the gas-phase protolysis InCl3 + CH3CH2OH → In(CH3CH2O)Cl2 + HCl by PW6B95-D3(BJ)//ωB97X-D3(BJ) -> reaction enthalpy at 298 K 78.2 kJ/mol
gas-phase reaction MoO2Cl2 + CH3SH → MoO2(CH3S)Cl + HCl by r2SCAN-D4//ωB97X-D3(BJ) (remark: the same calculation in ωB97M-V missed its lab check on transition metals' reaction enthalpies) -> reaction enthalpy at 298 K 17.3 kJ/mol
gas-phase abstraction reaction of Ti(CH3)Cl3 with CH3 to give Ti(CH3)Cl2 and CH3Cl by PBE0-D3(BJ)//ωB97X-D3(BJ) (remark: the same calculation in ωB97M-V missed its lab check on transition metals' reaction enthalpies) -> reaction enthalpy at 298 K 51.5 kJ/mol
gas-phase reaction Si(CH3)3(OH) + H2O → Si(CH3)2(OH)2 + CH4 by CCSD(T)//ωB97X-D3(BJ) -> reaction enthalpy at 298 K -116.4 kJ/mol
the gas-phase oxidative addition Rh(hfac)(CO)2 + SiH2Cl2 → Rh(SiH2Cl)(hfac)Cl(CO)2, hfac: hexafluoroacetylacetonate by r2SCAN-D4//ωB97X-D3(BJ) (remark: the same calculation in ωB97M-V missed its lab check on transition metals' reaction enthalpies; a species has a lower, rearranged form) -> reaction enthalpy at 298 K 33.6 kJ/mol
gas-phase ligand-exchange reaction Rh(CH2CHCH2)(CO)2 + Ga(CH3)3 → Rh(CH3)(CO)2 + Ga(CH2CHCH2)(CH3)2 by PW6B95-D3(BJ)//ωB97X-D3(BJ) (remark: not checked against measurements) -> reaction enthalpy at 298 K 161.1 kJ/mol
gas-phase oxidative addition of H2S to W(CO)5 to form WH(SH)(CO)5 by PW6B95-D3(BJ)//ωB97X-D3(BJ) (remark: the same calculation in ωB97M-V missed its lab check on transition metals' reaction enthalpies; the path may end in a higher isomer of the product) -> reaction enthalpy at 298 K -67.2 kJ/mol
the gas-phase protolysis VOCl3 + (CH3)2NNH2 → VO(CH3N(CH3)NH)Cl2 + HCl by ωB97M-V//ωB97X-D3(BJ) (remark: this method missed its lab check on transition metals' reaction enthalpies) -> reaction enthalpy at 298 K -41.3 kJ/mol, Gibbs energy of reaction at 100 °C and 1 bar -28.7 kJ/mol, Gibbs energy of reaction at 200 °C and 1 bar -25.2 kJ/mol, Gibbs energy of reaction at 300 °C and 1 bar -21.8 kJ/mol, Gibbs energy of reaction at 400 °C and 1 bar -18.6 kJ/mol
gas-phase abstraction reaction of In(CH3)3 with CF3 to give In(CH2)(CH3)2 and CHF3 by PW6B95-D3(BJ)//ωB97X-D3(BJ) -> reaction enthalpy at 298 K -17.9 kJ/mol
gas-phase reaction WCl4F + HF → WCl3F2 + HCl by r2SCAN-D4//ωB97X-D3(BJ) (remark: the same calculation in ωB97M-V missed its lab check on transition metals' reaction enthalpies; strong spin-orbit coupling is left out) -> reaction enthalpy at 298 K -19.2 kJ/mol
gas-phase oxidative addition of SiH2Cl2 to Ru(CH2CHCH2)2 to form Ru(CH2CHCH2)2(SiH2Cl)Cl by PBE0-D3(BJ)//ωB97X-D3(BJ) (remark: the same calculation in ωB97M-V missed its lab check on transition metals' reaction enthalpies; a species has a lower, rearranged form) -> reaction enthalpy at 298 K -117.7 kJ/mol
the gas-phase abstraction Al(C2H5)3 + CF3 → Al(C2H4)(C2H5)2 + CHF3 by PW6B95-D3(BJ)//ωB97X-D3(BJ) -> reaction enthalpy at 298 K -87.5 kJ/mol